An O atom (neighbours Ga at 1.83 Å (which has 5 O), Ga at 1.83 Å (4 O), Ga at 1.93 Å (4 O); 2.93 Å from the defect) at an O vacancy holding one H (charge 0; as H on metal; the missing O was bonded to 3 Ga; nearest metals Ga at 1.6 Å, Ga at 1.8 Å, Ga at 2.3 Å, Ga at 3.3 Å and Ga at 3.7 Å) in Ga2O3 with an amorphous structure was studied in LAK on r2SCAN geometries (remark: not checked against measurements; a learned potential made the glass; this form is never the stable one in HSE06), where its isotropic ¹⁷O hyperfine coupling equals -100 MHz, its principal ¹⁷O hyperfine value (smallest in size) equals -92.0 MHz, its principal ¹⁷O hyperfine value (middle in size) equals -92.0 MHz and its principal ¹⁷O hyperfine value (largest in size) equals -117 MHz.

Within r2SCAN, an O atom (neighbours Ga at 1.87 Å (which has 4 O), Ga at 1.92 Å (4 O), In at 2.13 Å (4 O); 4.08 Å from the defect) at an O vacancy holding one H (charge 0; as H on metal; the missing O was bonded to 4 In; nearest metals In at 2.0 Å, In at 2.3 Å, In at 2.4 Å, Ga at 3.4 Å and Ga at 3.6 Å) in amorphous InGaO_x (In/Ga = 1/2) (remark: not checked against measurements; a learned potential made the glass; it may ionize in a larger cell; this form is never the stable one in HSE06) is found to have an isotropic ¹⁷O hyperfine coupling of -136 MHz, a principal ¹⁷O hyperfine value (smallest in size) of -131 MHz, a principal ¹⁷O hyperfine value (middle in size) of -132 MHz and a principal ¹⁷O hyperfine value (largest in size) of -146 MHz.

An O atom (neighbours Ga at 1.83 Å (which has 3 O), Ga at 1.87 Å (4 O), Zn at 2.12 Å (4 O); 2.51 Å from the defect) at an O vacancy holding one H (charge 0; as H on metal; the missing O was bonded to 1 In, 1 Ga and 2 Zn; nearest metals Zn at 2.0 Å, Zn at 2.0 Å, Ga at 2.5 Å, In at 2.6 Å and Ga at 3.3 Å) in InGaZnO4 with an amorphous structure was studied in LAK on r2SCAN geometries (remark: not checked against measurements; a learned potential made the glass; this form is never the stable one in HSE06), where its isotropic ¹⁷O hyperfine coupling equals -66.5 MHz, its principal ¹⁷O hyperfine value (smallest in size) equals -49.8 MHz, its principal ¹⁷O hyperfine value (middle in size) equals -50.5 MHz and its principal ¹⁷O hyperfine value (largest in size) equals -99.0 MHz.

An O atom (neighbours Ga at 1.79 Å (which has 4 O), Zn at 1.96 Å (4 O), Zn at 1.98 Å (3 O); 2.68 Å from the defect) at an O vacancy holding one H (charge 0; as H on metal; the missing O was bonded to 1 Ga and 3 Zn; nearest metals Zn at 1.9 Å, Zn at 2.1 Å, Ga at 2.1 Å, Zn at 3.0 Å and Ga at 3.3 Å) in amorphous GaZnO_x (Ga/Zn = 1/1) was studied in r2SCAN (remark: not checked against measurements; a learned potential made the glass; the structure isn't a minimum in HSE06; it may ionize in a larger cell; this form is never the stable one in HSE06), where its isotropic ¹⁷O hyperfine coupling equals -39.1 MHz, its principal ¹⁷O hyperfine value (smallest in size) equals -34.8 MHz, its principal ¹⁷O hyperfine value (middle in size) equals -35.4 MHz and its principal ¹⁷O hyperfine value (largest in size) equals -47.0 MHz.

An O atom (neighbours In at 2.12 Å (which has 5 O), In at 2.21 Å (4 O), In at 2.23 Å (6 O), In at 2.24 Å (6 O); 2.43 Å from the defect) at an O vacancy with one H 3.0 Å away (charge 0; as H on metal; the missing O was bonded to 2 In, 1 Ga and 1 Zn; the metals nearest to the vacant site are In at 2.0 Å, In at 2.1 Å, In at 2.5 Å, Zn at 2.6 Å and Ga at 3.2 Å) in amorphous InGaZnO_x (In/Ga/Zn molar ratio 3/1/1) was studied in LAK on r2SCAN geometries (remark: not checked against measurements; a learned potential made the glass; this form is never the stable one in HSE06), where its isotropic ¹⁷O hyperfine coupling equals -62.3 MHz, its principal ¹⁷O hyperfine value (smallest in size) equals -49.4 MHz, its principal ¹⁷O hyperfine value (middle in size) equals -49.6 MHz and its principal ¹⁷O hyperfine value (largest in size) equals -87.9 MHz.

An O atom (neighbours Ga at 1.82 Å (which has 4 O), Ga at 1.88 Å (3 O), Ga at 1.90 Å (5 O); 2.89 Å from the defect) at an O vacancy with one H 2.3 Å away (charge 0; as H on metal; the missing O was bonded to 2 Ga and 1 Zn; the metals nearest to the vacant site are Ga at 1.6 Å, Zn at 2.6 Å, Ga at 2.9 Å, Zn at 3.4 Å and Ga at 3.4 Å) in amorphous InGaZnO_x (In/Ga/Zn molar ratio 2/3/1) was studied in LAK on r2SCAN geometries (remark: not checked against measurements; a learned potential made the glass; this form is never the stable one in HSE06), where its isotropic ¹⁷O hyperfine coupling equals -68.5 MHz, its principal ¹⁷O hyperfine value (smallest in size) equals -57.7 MHz, its principal ¹⁷O hyperfine value (middle in size) equals -58.0 MHz and its principal ¹⁷O hyperfine value (largest in size) equals -89.8 MHz.

An O atom (neighbours Zn at 1.92 Å (which has 3 O), In at 2.14 Å (6 O), In at 2.16 Å (4 O), Zn at 2.16 Å (4 O); 2.55 Å from the defect) at an O vacancy with one H 2.6 Å away (charge 0; as H on metal; the missing O was bonded to 3 In and 1 Zn; the metals nearest to the vacant site are In at 1.8 Å, Zn at 1.9 Å, In at 2.2 Å, In at 2.7 Å and In at 3.4 Å) in amorphous InZnO_x (In/Zn = 2/1) was studied in LAK on r2SCAN geometries (remark: not checked against measurements; a learned potential made the glass; the structure isn't a minimum in HSE06; it may ionize in a larger cell; this form is never the stable one in HSE06), where its isotropic ¹⁷O hyperfine coupling equals -41.7 MHz, its principal ¹⁷O hyperfine value (smallest in size) equals -32.4 MHz, its principal ¹⁷O hyperfine value (middle in size) equals -32.9 MHz and its principal ¹⁷O hyperfine value (largest in size) equals -59.9 MHz.